Computed values

Formula; Symmetry; Functional; Remark; Result
CdGeIn2N4; I-42m; HSE06; -; theoretical band gap 1.1 eV
amorphous Si2Y2O7 on 4H-SiC; -; r2SCAN; a learned potential made the glass; "insulator density 3.71 g/cm³; insulator's optical permittivity 2.92"